DFT results

Ag2HgSiS2Se2 in Fmm2 by HSE06 hybrid DFT => calculated energy gap 1.08 eV
In2Al3N5 in R-3m, +1% [11-20] uniaxial strain by HSE06 hybrid DFT => calculated energy gap 3.46 eV
TiTe3 in P21/m, at 4 GPa by HSE06+D3(BJ) => calculated energy gap 0.00 eV
LaAuZn2 in R3m by HSE12s => calculated energy gap 0.00 eV
Ir4NiAu in P4/mmm by r2SCAN meta-GGA => calculated energy gap 0.00 eV
half-Heusler sodium zinc antimonide by TPSSh => calculated energy gap 0.68 eV
NbAu3 in P4/nmm, with the lattice vectors of VAu3 by HSE06 hybrid DFT => calculated energy gap 0.00 eV
MgCo4Te2Se3 in P1 by HSE06 hybrid DFT => calculated energy gap 0.00 eV
Rh4As4SO3 in Cm by TASK => calculated energy gap 0.69 eV
BaMg2Ge2 in Fmmm by DFT (PBEsol) => calculated energy gap 0.00 eV
MgIrCuGa in F-43m by HSE12s => calculated energy gap 0.00 eV
HfZrS3Te in Cm, biaxial ε∥ = -0.75%, (100) plane by vdW-DF-C09 => calculated energy gap 0.00 eV
2H-carborundum, biaxial ε∥ = +2.4%, (11-20) plane by r2SCAN meta-GGA => calculated energy gap 2.49 eV; vs measured: unstrained SiC (2H, P63mc): band gap 3.3 eV (298 K, indirect, approximate)
LuCuSnS3 in P21/m by DFT-LDA => calculated energy gap 1.03 eV
V4Mo3W in Fmmm by HSE06 hybrid DFT => calculated energy gap 0.00 eV
TiTa2V3C3 in P3m1 by r²SCAN+SOC => calculated energy gap 0.00 eV